wurtzite MgSe / HSE06 hybrid DFT / calculated Eg (direct): 3.69 eV [observed: MgSe (zincblende, F-43m): band gap 4.0 eV]